Computed values

With hybrid DFT (HSE06), we obtain for gamma-TeO2 (space group P212121) a theoretical band-gap energy of 4.2 eV. As measured, TeO2 (amorphous) has an optical gap of 3.79 eV (UV optical absorption).
Calculations on MgSiO3 post-perovskite (space group Cmcm) with hybrid DFT (HSE06) yield a theoretical band-gap energy of 7.0 eV. In the lab, MgSiO3 (enstatite, Pbca) shows a band gap of 8.8 eV (300 K, normal-incidence specular reflectance).
Calculations on AgCuHgSiS4 (space group I-4) with hybrid DFT (HSE06) yield a theoretical band-gap energy of 1.5 eV.
With DFT (r2SCAN), we obtain for triclinic Sr4BiV6WO22 (space group #1) a theoretical band-gap energy of 0.0 eV.
Calculations on CaLu7Nb8C16 (space group P-1) with DFT (r2SCAN) yield a theoretical band-gap energy of 0.0 eV.
Calculations on SmBi3O6 (space group R-3) with hybrid DFT (HSE06) (remark: 4f levels left out) yield a theoretical band-gap energy of 3.4 eV.
Calculations on triclinic La11Au12ZnBi16 (space group #1) with HSEsol yield a theoretical band-gap energy of 0.0 eV.
Calculations on behierite (tantalum borate) with hybrid DFT (HSE06) yield a theoretical band-gap energy of 5.2 eV.